Computed values

DFT-LDA predicts that BeZn4SSe4 (R3m, #160) has a hole conductivity effective mass (directional harmonic mean) of 0.273 m_e.